RPBE ΔSCF on r2SCAN+rVV10 geometries run on pristine CoSi2(111) terminated by a complete Si–Co–Si triple layer, surface Co atom (bonded to 7 Si, and to Si of the adsorbate; 0.4 Å below the adsorbate-free surface's top heavy atom) beside reacted SiH(NMe2)3 (split into C6H18N3Si (on Co and Si) and H (on Co)), at a coverage of 0.91/nm² (remark: its lab check passed, but had no case like this; its calibration, in a metal, may not carry over; other products may be lower) finished: Co 2p3/2 binding energy (referenced to the Fermi level, calibrated to one measured line) = 778.91 eV
PBEsol ΔSCF on r2SCAN+rVV10 geometries run on clean Co(0001), surface Co atom (bonded to 9 Co, and to C of the adsorbate; level with the adsorbate-free surface's top heavy atom) beside reacted thiophene (rearranged), at a coverage of 1.19/nm² (remark: its lab check passed, but had no case like this; its calibration, in a metal, may not carry over; other products may be lower; about the mean of a spin-split line) finished: Co 2p3/2 binding energy (referenced to the Fermi level, calibrated to one measured line) = 778.31 eV